Computed values

formula; space group; method; plasma frequency [eV]; rms Fermi velocity [×10⁵ m/s]; resistivity times mean free path [×10⁻¹⁶ Ω m²]; lowest plasma frequency [eV]; highest plasma frequency [eV]; resistivity times mean free path along best axis [×10⁻¹⁶ Ω m²]
Y5PtTe4; I4/mmm; r2SCAN+rVV10; 2.96; 4.53; 27.8; 1.35; 3.50; 20.6